Calculated properties

A neutral F interstitial in CaBi2RuO6 (R3) (30-atom cell) was studied in r²SCAN, where its greatest distance moved by any host atom equals 1.029 Å.